{"formula": "hydrolytic cleavage of the Si-O linkage of Si(CH2SiH3)(OH)2-OSiH3 by water, assisted by H3PO4(aq) (cluster model, low-k film or silane monolayer)", "case": "3 further explicit waters, etchant at 1 mol/L, associative path", "xc": "r²SCAN-D4/SMD//B3LYP-D4", "remark": "this method missed its lab check; the change with temperature is unreliable", "log10 of the per-bond transition state theory rate in s⁻¹ at 80 °C in 1 M etchant": -2.3, "log10 of the per-bond transition state theory rate in s⁻¹ at 160 °C in 1 M etchant": -1.5}
{"formula": "oxidation of the Ge–Ge bond in the Ge model cluster GeH2(GeH3)-GeH3 by aqueous H2O2", "case": "1 further explicit water, etchant at 1 mol/L, one-step oxidation", "xc": "PBE0-D3(BJ)/SMD//B3LYP-D4", "remark": "this method missed its lab check; the change with temperature is unreliable; another saddle is lower in this method; ωB97M-V's barriers for Ge and SiGe are far above those from measured etch rates", "log10 of the per-bond transition state theory rate in s⁻¹ at 80 °C in 1 M etchant": -14.5}
{"formula": "hydrolytic Zr–N bond scission by H2O in aqueous solution (oxidised zirconium nitride surface modelled as a Zr(OH)3-NHZr(OH)3 cluster)", "case": "3 further explicit waters, in pure water, hydrolysis", "xc": "r²SCAN-D4/SMD//B3LYP-D4", "remark": "this method missed its lab check; the change with temperature is unreliable; rough, as its top isn't a saddle; the metal has fewer neighbors than in many solids, so may react far more easily than its film; the metal may hold too few waters; ωB97M-V's barriers on metals are below measured ones; forms with a further bridge, which can be much lower, were left out", "log10 of the reaction rate per bond in 1/s from the Eyring equation for pure water at 80 °C": 5.9, "log10 of the reaction rate per bond in 1/s from the Eyring equation for pure water at 160 °C": 7.0}
{"formula": "Ga–O bond scission in Ga(OH)2(H2O)–OZn(OH)(H2O)2 (cluster model of In-, Ga-, Zn- or Sn-based oxides like IGZO or ITO) by H3PO4 in water", "case": "3 further explicit waters, etchant at 1 mol/L, direct path with no adduct", "xc": "PBE0-D3(BJ)/SMD//B3LYP-D4", "remark": "this method missed its lab check; the change with temperature is unreliable; another path, with a much lower barrier, may be taken instead; the metal has fewer neighbors than in many solids, so may react far more easily than its film; the metal may hold too few waters; ωB97M-V's barriers on metals are below measured ones; forms with a further bridge, which can be much lower, were left out", "log10 of the per-bond transition state theory rate in s⁻¹ at 80 °C in 1 M etchant": 6.3, "log10 of the per-bond transition state theory rate in s⁻¹ at 160 °C in 1 M etchant": 7.5}
{"formula": "Si-H bond cleavage of cluster SiH(GeH3)2-H (SiGe model) by HF2⁻(aq) with NH4⁺(aq)", "case": "3 further explicit waters, etchant at 1 mol/L, its parts already together, associative path", "xc": "ωB97M-V/C-PCM//B3LYP-D4", "remark": "this method missed its lab check; the change with temperature is unreliable", "log10 k (Eyring, per bond, k in s⁻¹, 80 °C, 1 M preassociated etchant)": -1.9}
{"formula": "H2O2/HCl oxidation of the Si-H bond in the SiGe cluster model Si(GeH3)3-H, in water", "case": "3 further explicit waters, etchant at 1 mol/L, its parts already together, one-step oxidation", "xc": "PBE0-D3(BJ)/SMD//B3LYP-D4", "remark": "this method missed its lab check; the change with temperature is unreliable", "log10 k (Eyring, per bond, k in s⁻¹, 80 °C, 1 M preassociated etchant)": -5.6}
{"formula": "the aqueous cleavage of the Si-C bond of SiF3-CH2SiH3 (a cluster model of SiC or SiCO) by NH2O⁻", "case": "3 further explicit waters, etchant at 1 mol/L, associative path", "xc": "DLPNO-CCSD(T)/CBS//B3LYP-D4 plus ωB97M-V/SMD solvation", "remark": "this method missed its lab check; the change with temperature is unreliable", "log10 of the per-bond transition state theory rate in s⁻¹ at 80 °C in 1 M etchant": -8.1}
{"formula": "Mo-O bond breaking by HF2⁻(aq) in MoO3 modeled as a MoO2(OH)-OMoO2OH cluster", "case": "4 further explicit waters, etchant at 1 mol/L, a path on which the metal first binds the new group", "xc": "ωB97M-V/C-PCM//B3LYP-D4", "remark": "this method missed its lab check; the change with temperature is unreliable; the metal has fewer neighbors than in many solids, so may react far more easily than its film; the metal may hold too few waters; ωB97M-V's barriers on metals are below measured ones; forms with a further bridge, which can be much lower, were left out", "log10 of the per-bond transition state theory rate in s⁻¹ at 80 °C in 1 M etchant": 7.3}